- low-density a-InGaZnO4 (ρ = 5.24 g/cm³), Ga atom (with a share of the trapped electrons; neighbours O at 1.87, 1.91 and 1.96 Å; nearest metal Zn at 2.45 Å; 3.39 Å from the defect) at an O vacancy (charge 0; the missing O was bonded to 2 In and 1 Ga; nearest metals In at 2.4 Å, In at 2.5 Å, Ga at 3.1 Å, Ga at 3.4 Å and In at 3.5 Å): r2SCAN ΔSCF (remark: not checked against measurements; a learned potential made the glass) Ga 2p binding energy relative to the average for gallium in the defect-free film -0.69 eV